Computed values

compound	symmetry	method	absorption threshold for vertical transitions at α = 1 μm⁻¹ [eV]	calculated blueshift of the absorption onset from the bandgap [eV]	absorption threshold for vertical transitions at α = 10 μm⁻¹ [eV]	α at 589 nm (direct transitions only) [per μm]	ideal solar cell efficiency for a 0.5 μm thick absorber with direct absorption only [%]
LiCaRhF₆	P3̄1c, no. 163	r2SCAN shifted to the HSE06 gap	4.77	0.03	7.83	0.00	0.0